1. monoclinic Al7P6Sb (Cm, No. 8), pressure: 2 GPa: DFT (PBEsol) computed direct band gap 0.388 eV